DFT results

Hf5Ge3 in P63/mcm, r2SCAN lattice parameters and atomic positions by HSE06 + Boltzmann transport with a constant mean free path (remark: not checked against measurements) => three-axis-averaged transverse orbital Δρ/ρ(0) at Bℓ = 100 T nm (ℓ the mean free path) 2.0 %, three-axis-averaged transverse orbital Δρ/ρ(0) at Bℓ = 1000 T nm (ℓ the mean free path) 41 %, longitudinal orbital MR ratio [ρ(B) − ρ(0)]/ρ(0) at Bℓ = 100 T nm, three-axis mean 0.76 %, longitudinal orbital MR ratio [ρ(B) − ρ(0)]/ρ(0) at Bℓ = 1000 T nm, three-axis mean 13 %
Sc2Pd in Fd-3m, r2SCAN structure by r2SCAN + Boltzmann transport with a constant mean free path (remark: not checked against measurements; it has a gap, or nearly one, in some functional, so may be no metal) => three-axis-averaged transverse orbital Δρ/ρ(0) at Bℓ = 100 T nm (ℓ the mean free path) 2.0 %, three-axis-averaged transverse orbital Δρ/ρ(0) at Bℓ = 1000 T nm (ℓ the mean free path) 56 %, longitudinal orbital MR ratio [ρ(B) − ρ(0)]/ρ(0) at Bℓ = 100 T nm, three-axis mean 1.2 %, longitudinal orbital MR ratio [ρ(B) − ρ(0)]/ρ(0) at Bℓ = 1000 T nm, three-axis mean 24 %
Y5Ge3 in P63/mcm, r2SCAN lattice parameters and atomic positions by HSE06 + Boltzmann transport with a constant mean free path (remark: not checked against measurements) => three-axis-averaged transverse orbital Δρ/ρ(0) at Bℓ = 100 T nm (ℓ the mean free path) 1.9 %, three-axis-averaged transverse orbital Δρ/ρ(0) at Bℓ = 1000 T nm (ℓ the mean free path) 42 %, longitudinal orbital MR ratio [ρ(B) − ρ(0)]/ρ(0) at Bℓ = 100 T nm, three-axis mean 0.82 %, longitudinal orbital MR ratio [ρ(B) − ρ(0)]/ρ(0) at Bℓ = 1000 T nm, three-axis mean 13 %
Ni2SnP in Pnma, crystal structure from r²SCAN, cell edges b, c, a in order of increasing length by LAK + Boltzmann transport with a constant mean free path (remark: not checked against measurements) => three-axis-averaged transverse orbital Δρ/ρ(0) at Bℓ = 100 T nm (ℓ the mean free path) 2.7 %, three-axis-averaged transverse orbital Δρ/ρ(0) at Bℓ = 1000 T nm (ℓ the mean free path) 43 %, longitudinal orbital MR ratio [ρ(B) − ρ(0)]/ρ(0) at Bℓ = 100 T nm, three-axis mean 1.2 %, longitudinal orbital MR ratio [ρ(B) − ρ(0)]/ρ(0) at Bℓ = 1000 T nm, three-axis mean 14 %
Ti2Rh6B in Fm-3m, r2SCAN lattice parameters and atomic positions by LAK + Boltzmann transport with a constant mean free path (remark: not checked against measurements) => three-axis-averaged transverse orbital Δρ/ρ(0) at Bℓ = 100 T nm (ℓ the mean free path) 0.85 %, three-axis-averaged transverse orbital Δρ/ρ(0) at Bℓ = 1000 T nm (ℓ the mean free path) 35 %, longitudinal orbital MR ratio [ρ(B) − ρ(0)]/ρ(0) at Bℓ = 100 T nm, three-axis mean 0.22 %, longitudinal orbital MR ratio [ρ(B) − ρ(0)]/ρ(0) at Bℓ = 1000 T nm, three-axis mean 5.2 %
V3GeC in Cmcm, r2SCAN-optimized geometry with lattice parameters a < c < b by PBEsol + Boltzmann transport with a constant mean free path (remark: not checked against measurements) => three-axis-averaged transverse orbital Δρ/ρ(0) at Bℓ = 100 T nm (ℓ the mean free path) 2.4 %, three-axis-averaged transverse orbital Δρ/ρ(0) at Bℓ = 1000 T nm (ℓ the mean free path) 51 %, longitudinal orbital MR ratio [ρ(B) − ρ(0)]/ρ(0) at Bℓ = 100 T nm, three-axis mean 0.97 %, longitudinal orbital MR ratio [ρ(B) − ρ(0)]/ρ(0) at Bℓ = 1000 T nm, three-axis mean 17 %
Li2AgAl in F-43m, r2SCAN structure by HSE06 + Boltzmann transport with a constant mean free path (remark: not checked against measurements) => three-axis-averaged transverse orbital Δρ/ρ(0) at Bℓ = 100 T nm (ℓ the mean free path) 0.48 %, three-axis-averaged transverse orbital Δρ/ρ(0) at Bℓ = 1000 T nm (ℓ the mean free path) 17 %, longitudinal orbital MR ratio [ρ(B) − ρ(0)]/ρ(0) at Bℓ = 100 T nm, three-axis mean 0.24 %, longitudinal orbital MR ratio [ρ(B) − ρ(0)]/ρ(0) at Bℓ = 1000 T nm, three-axis mean 8.6 %
B2 AuCd in Pm-3m, r2SCAN structure by PBEsol + Boltzmann transport with a constant mean free path (remark: not checked against measurements; the lattice has imaginary phonons at 295 K in one or more functionals) => three-axis-averaged transverse orbital Δρ/ρ(0) at Bℓ = 100 T nm (ℓ the mean free path) 0.43 %, three-axis-averaged transverse orbital Δρ/ρ(0) at Bℓ = 1000 T nm (ℓ the mean free path) 17 %, longitudinal orbital MR ratio [ρ(B) − ρ(0)]/ρ(0) at Bℓ = 100 T nm, three-axis mean 0.18 %, longitudinal orbital MR ratio [ρ(B) − ρ(0)]/ρ(0) at Bℓ = 1000 T nm, three-axis mean 6.4 %
Y2CdGe2 in P4/mbm, r2SCAN structure by PBEsol + Boltzmann transport with a constant mean free path (remark: not checked against measurements) => three-axis-averaged transverse orbital Δρ/ρ(0) at Bℓ = 100 T nm (ℓ the mean free path) 2.2 %, three-axis-averaged transverse orbital Δρ/ρ(0) at Bℓ = 1000 T nm (ℓ the mean free path) 52 %, longitudinal orbital MR ratio [ρ(B) − ρ(0)]/ρ(0) at Bℓ = 100 T nm, three-axis mean 0.92 %, longitudinal orbital MR ratio [ρ(B) − ρ(0)]/ρ(0) at Bℓ = 1000 T nm, three-axis mean 16 %
CaCu in P21/m, relaxed using the r2SCAN functional, b the shortest axis and c the longest by r2SCAN + Boltzmann transport with a constant mean free path (remark: not checked against measurements) => three-axis-averaged transverse orbital Δρ/ρ(0) at Bℓ = 100 T nm (ℓ the mean free path) 5.0 %, three-axis-averaged transverse orbital Δρ/ρ(0) at Bℓ = 1000 T nm (ℓ the mean free path) 85 %, longitudinal orbital MR ratio [ρ(B) − ρ(0)]/ρ(0) at Bℓ = 100 T nm, three-axis mean 1.8 %, longitudinal orbital MR ratio [ρ(B) − ρ(0)]/ρ(0) at Bℓ = 1000 T nm, three-axis mean 20 %
HfOsGe in P-62m, r2SCAN structure by LAK + Boltzmann transport with a constant mean free path (remark: not checked against measurements) => three-axis-averaged transverse orbital Δρ/ρ(0) at Bℓ = 100 T nm (ℓ the mean free path) 1.2 %, three-axis-averaged transverse orbital Δρ/ρ(0) at Bℓ = 1000 T nm (ℓ the mean free path) 48 %, longitudinal orbital MR ratio [ρ(B) − ρ(0)]/ρ(0) at Bℓ = 100 T nm, three-axis mean 0.51 %, longitudinal orbital MR ratio [ρ(B) − ρ(0)]/ρ(0) at Bℓ = 1000 T nm, three-axis mean 11 %
hexagonal copper monosulfide, r2SCAN lattice parameters and atomic positions by r2SCAN + Boltzmann transport with a constant mean free path (remark: not checked against measurements) => three-axis-averaged transverse orbital Δρ/ρ(0) at Bℓ = 100 T nm (ℓ the mean free path) 0.78 %, three-axis-averaged transverse orbital Δρ/ρ(0) at Bℓ = 1000 T nm (ℓ the mean free path) 28 %, longitudinal orbital MR ratio [ρ(B) − ρ(0)]/ρ(0) at Bℓ = 100 T nm, three-axis mean 0.52 %, longitudinal orbital MR ratio [ρ(B) − ρ(0)]/ρ(0) at Bℓ = 1000 T nm, three-axis mean 5.7 %
B2 ZrRu in Pm-3m, r2SCAN structure by r2SCAN + Boltzmann transport with a constant mean free path (remark: not checked against measurements) => three-axis-averaged transverse orbital Δρ/ρ(0) at Bℓ = 100 T nm (ℓ the mean free path) 0.87 %, three-axis-averaged transverse orbital Δρ/ρ(0) at Bℓ = 1000 T nm (ℓ the mean free path) 36 %, longitudinal orbital MR ratio [ρ(B) − ρ(0)]/ρ(0) at Bℓ = 100 T nm, three-axis mean 0.055 %, longitudinal orbital MR ratio [ρ(B) − ρ(0)]/ρ(0) at Bℓ = 1000 T nm, three-axis mean 1.1 %
ScRuGe in P-62m, r2SCAN lattice parameters and atomic positions by HSE06 + Boltzmann transport with a constant mean free path (remark: not checked against measurements) => three-axis-averaged transverse orbital Δρ/ρ(0) at Bℓ = 100 T nm (ℓ the mean free path) 1.1 %, three-axis-averaged transverse orbital Δρ/ρ(0) at Bℓ = 1000 T nm (ℓ the mean free path) 39 %, longitudinal orbital MR ratio [ρ(B) − ρ(0)]/ρ(0) at Bℓ = 100 T nm, three-axis mean 0.60 %, longitudinal orbital MR ratio [ρ(B) − ρ(0)]/ρ(0) at Bℓ = 1000 T nm, three-axis mean 15 %
Ni2AuSn4 in R-3m, r2SCAN lattice parameters and atomic positions by PBEsol + Boltzmann transport with a constant mean free path (remark: not checked against measurements) => three-axis-averaged transverse orbital Δρ/ρ(0) at Bℓ = 100 T nm (ℓ the mean free path) 1.9 %, three-axis-averaged transverse orbital Δρ/ρ(0) at Bℓ = 1000 T nm (ℓ the mean free path) 50 %, longitudinal orbital MR ratio [ρ(B) − ρ(0)]/ρ(0) at Bℓ = 100 T nm, three-axis mean 1.2 %, longitudinal orbital MR ratio [ρ(B) − ρ(0)]/ρ(0) at Bℓ = 1000 T nm, three-axis mean 27 %
LaPdCd in P-62m, r2SCAN lattice parameters and atomic positions by HSE06 + Boltzmann transport with a constant mean free path (remark: not checked against measurements) => three-axis-averaged transverse orbital Δρ/ρ(0) at Bℓ = 100 T nm (ℓ the mean free path) 3.2 %, three-axis-averaged transverse orbital Δρ/ρ(0) at Bℓ = 1000 T nm (ℓ the mean free path) 68 %, longitudinal orbital MR ratio [ρ(B) − ρ(0)]/ρ(0) at Bℓ = 100 T nm, three-axis mean 1.5 %, longitudinal orbital MR ratio [ρ(B) − ρ(0)]/ρ(0) at Bℓ = 1000 T nm, three-axis mean 28 %
MgNiGe in Pnma, r2SCAN structure, axes b < a < c by r2SCAN + Boltzmann transport with a constant mean free path (remark: not checked against measurements) => three-axis-averaged transverse orbital Δρ/ρ(0) at Bℓ = 100 T nm (ℓ the mean free path) 1.8 %, three-axis-averaged transverse orbital Δρ/ρ(0) at Bℓ = 1000 T nm (ℓ the mean free path) 41 %, longitudinal orbital MR ratio [ρ(B) − ρ(0)]/ρ(0) at Bℓ = 100 T nm, three-axis mean 0.97 %, longitudinal orbital MR ratio [ρ(B) − ρ(0)]/ρ(0) at Bℓ = 1000 T nm, three-axis mean 17 %
tetragonal Ni12P5, r2SCAN lattice parameters and atomic positions by r2SCAN + Boltzmann transport with a constant mean free path (remark: not checked against measurements) => three-axis-averaged transverse orbital Δρ/ρ(0) at Bℓ = 100 T nm (ℓ the mean free path) 2.8 %, three-axis-averaged transverse orbital Δρ/ρ(0) at Bℓ = 1000 T nm (ℓ the mean free path) 64 %, longitudinal orbital MR ratio [ρ(B) − ρ(0)]/ρ(0) at Bℓ = 100 T nm, three-axis mean 1.2 %, longitudinal orbital MR ratio [ρ(B) − ρ(0)]/ρ(0) at Bℓ = 1000 T nm, three-axis mean 19 %
LaAuCd in P-62m, r2SCAN lattice parameters and atomic positions by HSE06 + Boltzmann transport with a constant mean free path (remark: not checked against measurements) => three-axis-averaged transverse orbital Δρ/ρ(0) at Bℓ = 100 T nm (ℓ the mean free path) 1.8 %, three-axis-averaged transverse orbital Δρ/ρ(0) at Bℓ = 1000 T nm (ℓ the mean free path) 53 %, longitudinal orbital MR ratio [ρ(B) − ρ(0)]/ρ(0) at Bℓ = 100 T nm, three-axis mean 0.79 %, longitudinal orbital MR ratio [ρ(B) − ρ(0)]/ρ(0) at Bℓ = 1000 T nm, three-axis mean 16 %
LaGeI in P-3m1, r2SCAN lattice parameters and atomic positions by PBEsol + Boltzmann transport with a constant mean free path (remark: not checked against measurements; without dispersion, so weakly bound layers or chains may lie too far apart) => three-axis-averaged transverse orbital Δρ/ρ(0) at Bℓ = 100 T nm (ℓ the mean free path) 2.0 %, three-axis-averaged transverse orbital Δρ/ρ(0) at Bℓ = 1000 T nm (ℓ the mean free path) 82 %, longitudinal orbital MR ratio [ρ(B) − ρ(0)]/ρ(0) at Bℓ = 100 T nm, three-axis mean 1.2 %, longitudinal orbital MR ratio [ρ(B) − ρ(0)]/ρ(0) at Bℓ = 1000 T nm, three-axis mean 8.5 %
LuAuGe in P63mc, r2SCAN structure by HSE06 + Boltzmann transport with a constant mean free path (remark: not checked against measurements) => three-axis-averaged transverse orbital Δρ/ρ(0) at Bℓ = 100 T nm (ℓ the mean free path) 2.5 %, three-axis-averaged transverse orbital Δρ/ρ(0) at Bℓ = 1000 T nm (ℓ the mean free path) 130 %, longitudinal orbital MR ratio [ρ(B) − ρ(0)]/ρ(0) at Bℓ = 100 T nm, three-axis mean 0.46 %, longitudinal orbital MR ratio [ρ(B) − ρ(0)]/ρ(0) at Bℓ = 1000 T nm, three-axis mean 10 %
Ta3Ni2Si in Fd-3m, r2SCAN lattice parameters and atomic positions by r2SCAN + Boltzmann transport with a constant mean free path (remark: not checked against measurements) => three-axis-averaged transverse orbital Δρ/ρ(0) at Bℓ = 100 T nm (ℓ the mean free path) 6.7 %, three-axis-averaged transverse orbital Δρ/ρ(0) at Bℓ = 1000 T nm (ℓ the mean free path) 110 %, longitudinal orbital MR ratio [ρ(B) − ρ(0)]/ρ(0) at Bℓ = 100 T nm, three-axis mean 3.4 %, longitudinal orbital MR ratio [ρ(B) − ρ(0)]/ρ(0) at Bℓ = 1000 T nm, three-axis mean 35 %
Re3N in P-6m2, r2SCAN lattice parameters and atomic positions by LAK + Boltzmann transport with a constant mean free path (remark: not checked against measurements) => three-axis-averaged transverse orbital Δρ/ρ(0) at Bℓ = 100 T nm (ℓ the mean free path) 0.21 %, three-axis-averaged transverse orbital Δρ/ρ(0) at Bℓ = 1000 T nm (ℓ the mean free path) 9.3 %, longitudinal orbital MR ratio [ρ(B) − ρ(0)]/ρ(0) at Bℓ = 100 T nm, three-axis mean 0.053 %, longitudinal orbital MR ratio [ρ(B) − ρ(0)]/ρ(0) at Bℓ = 1000 T nm, three-axis mean 2.3 %
TaPt3 in Pmmn, r2SCAN-optimized geometry with lattice parameters a < c < b by r2SCAN + Boltzmann transport with a constant mean free path (remark: not checked against measurements) => three-axis-averaged transverse orbital Δρ/ρ(0) at Bℓ = 100 T nm (ℓ the mean free path) 1.3 %, three-axis-averaged transverse orbital Δρ/ρ(0) at Bℓ = 1000 T nm (ℓ the mean free path) 37 %, longitudinal orbital MR ratio [ρ(B) − ρ(0)]/ρ(0) at Bℓ = 100 T nm, three-axis mean 0.55 %, longitudinal orbital MR ratio [ρ(B) − ρ(0)]/ρ(0) at Bℓ = 1000 T nm, three-axis mean 12 %
Pt5CdAs in P4/mmm, r2SCAN lattice parameters and atomic positions by HSE06 + Boltzmann transport with a constant mean free path (remark: not checked against measurements) => three-axis-averaged transverse orbital Δρ/ρ(0) at Bℓ = 100 T nm (ℓ the mean free path) 1.7 %, three-axis-averaged transverse orbital Δρ/ρ(0) at Bℓ = 1000 T nm (ℓ the mean free path) 36 %, longitudinal orbital MR ratio [ρ(B) − ρ(0)]/ρ(0) at Bℓ = 100 T nm, three-axis mean 0.67 %, longitudinal orbital MR ratio [ρ(B) − ρ(0)]/ρ(0) at Bℓ = 1000 T nm, three-axis mean 13 %
LiSr2Ge3 in Fddd, structure optimized with r2SCAN, axes chosen so that c > b > a by HSE06 + Boltzmann transport with a constant mean free path (remark: not checked against measurements; its Fermi surface is small, so slight doping could change this greatly) => three-axis-averaged transverse orbital Δρ/ρ(0) at Bℓ = 100 T nm (ℓ the mean free path) 3.3 %, three-axis-averaged transverse orbital Δρ/ρ(0) at Bℓ = 1000 T nm (ℓ the mean free path) 130 %, longitudinal orbital MR ratio [ρ(B) − ρ(0)]/ρ(0) at Bℓ = 100 T nm, three-axis mean 1.3 %, longitudinal orbital MR ratio [ρ(B) − ρ(0)]/ρ(0) at Bℓ = 1000 T nm, three-axis mean 16 %
YNi4Si in Cmmm, r²SCAN meta-GGA geometry, axes labelled b, a, c from longest to shortest by r2SCAN with spin–orbit coupling + Boltzmann transport with a constant mean free path (remark: not checked against measurements) => three-axis-averaged transverse orbital Δρ/ρ(0) at Bℓ = 100 T nm (ℓ the mean free path) 1.5 %, three-axis-averaged transverse orbital Δρ/ρ(0) at Bℓ = 1000 T nm (ℓ the mean free path) 44 %, longitudinal orbital MR ratio [ρ(B) − ρ(0)]/ρ(0) at Bℓ = 100 T nm, three-axis mean 0.87 %, longitudinal orbital MR ratio [ρ(B) − ρ(0)]/ρ(0) at Bℓ = 1000 T nm, three-axis mean 23 %
MgZr2 in R-3m, r2SCAN lattice parameters and atomic positions by PBEsol + Boltzmann transport with a constant mean free path (remark: not checked against measurements) => three-axis-averaged transverse orbital Δρ/ρ(0) at Bℓ = 100 T nm (ℓ the mean free path) 1.3 %, three-axis-averaged transverse orbital Δρ/ρ(0) at Bℓ = 1000 T nm (ℓ the mean free path) 48 %, longitudinal orbital MR ratio [ρ(B) − ρ(0)]/ρ(0) at Bℓ = 100 T nm, three-axis mean 0.61 %, longitudinal orbital MR ratio [ρ(B) − ρ(0)]/ρ(0) at Bℓ = 1000 T nm, three-axis mean 22 %
L12 Ni3Ge, r2SCAN lattice parameters and atomic positions by r2SCAN + Boltzmann transport with a constant mean free path (remark: not checked against measurements) => three-axis-averaged transverse orbital Δρ/ρ(0) at Bℓ = 100 T nm (ℓ the mean free path) 0.79 %, three-axis-averaged transverse orbital Δρ/ρ(0) at Bℓ = 1000 T nm (ℓ the mean free path) 33 %, longitudinal orbital MR ratio [ρ(B) − ρ(0)]/ρ(0) at Bℓ = 100 T nm, three-axis mean 0.12 %, longitudinal orbital MR ratio [ρ(B) − ρ(0)]/ρ(0) at Bℓ = 1000 T nm, three-axis mean 2.1 %
ZrIr in Cmcm, r2SCAN-optimized geometry with lattice parameters a < c < b by PBEsol + Boltzmann transport with a constant mean free path (remark: not checked against measurements) => three-axis-averaged transverse orbital Δρ/ρ(0) at Bℓ = 100 T nm (ℓ the mean free path) 1.4 %, three-axis-averaged transverse orbital Δρ/ρ(0) at Bℓ = 1000 T nm (ℓ the mean free path) 45 %, longitudinal orbital MR ratio [ρ(B) − ρ(0)]/ρ(0) at Bℓ = 100 T nm, three-axis mean 0.51 %, longitudinal orbital MR ratio [ρ(B) − ρ(0)]/ρ(0) at Bℓ = 1000 T nm, three-axis mean 7.6 %
OsSi2 in C2/m, r2SCAN structure, axes b < c < a by r2SCAN + Boltzmann transport with a constant mean free path (remark: not checked against measurements; it has a gap, or nearly one, in some functional, so may be no metal) => three-axis-averaged transverse orbital Δρ/ρ(0) at Bℓ = 100 T nm (ℓ the mean free path) 1.6 %, three-axis-averaged transverse orbital Δρ/ρ(0) at Bℓ = 1000 T nm (ℓ the mean free path) 95 %, longitudinal orbital MR ratio [ρ(B) − ρ(0)]/ρ(0) at Bℓ = 100 T nm, three-axis mean 0.52 %, longitudinal orbital MR ratio [ρ(B) − ρ(0)]/ρ(0) at Bℓ = 1000 T nm, three-axis mean 11 %
Sr2Au6Zn3 in R-3c, r2SCAN lattice parameters and atomic positions by r2SCAN + Boltzmann transport with a constant mean free path (remark: not checked against measurements) => three-axis-averaged transverse orbital Δρ/ρ(0) at Bℓ = 100 T nm (ℓ the mean free path) 7.3 %, three-axis-averaged transverse orbital Δρ/ρ(0) at Bℓ = 1000 T nm (ℓ the mean free path) 120 %, longitudinal orbital MR ratio [ρ(B) − ρ(0)]/ρ(0) at Bℓ = 100 T nm, three-axis mean 4.1 %, longitudinal orbital MR ratio [ρ(B) − ρ(0)]/ρ(0) at Bℓ = 1000 T nm, three-axis mean 53 %